{"formula": "MoPt5Cu4", "sg": "P4/mmm", "case": "+2% biaxial strain in the (001) plane", "xc": "r²SCAN", "volume [Å³/atom]": 13.9}